Computed values

O-deficient site (V_O) with added F close to the a-La₂O₃/a-SiO₂ interface, 6.1 Å into the a-La₂O₃ from interface 1 by TASK (remark: one site in one model; a metastable level in HSE06; includes a wider rearrangement of the stack; involves a charge at which the stack's own anions bond to each other; the same calculation in HSE06 missed its lab check) -> transition level above valence band of amorphous La2O3 (+3/+2) 1.06 eV
interstitial-type H defect near the boundary of non-crystalline La₂O₃ on non-crystalline HfO₂, host a-La₂O₃, depth from interface 2: 6.3 Å, bonded neighbors: 1 O at q = +1, 4 La at q = -1 by DFT (r2SCAN) (remark: one site in one model; a metastable level in HSE06; the H stays a proton, with its electrons on the stack's own atoms; its depth differs with its charge; the same calculation in HSE06 missed its lab check) -> transition level above valence band of amorphous La2O3 (0/-1) 1.43 eV